trigonal Cs3KCd2F9 (space group #164) / r²SCAN / net magnetic moment: 0.07 μB per atom
tetragonal TaCo4Ga3 (space group #139) / r²SCAN / net magnetic moment: 0.34 μB per atom
orthorhombic AgMnPdO4 (space group #74) / r²SCAN+U / net magnetic moment: 0.00 μB per atom
NbFe4Pt (space group F-43m) / r²SCAN / net magnetic moment: 1.53 μB per atom